DFT results

When rhombohedral BiAgAsCl (#160) is calculated with PBE+D3(BJ), the computed band-gap energy is 0.5 eV.
We ran DFT-PBE on monoclinic Hg₃CdSeSTe₂ (#8) and found that its computed band-gap energy is 0.0 eV.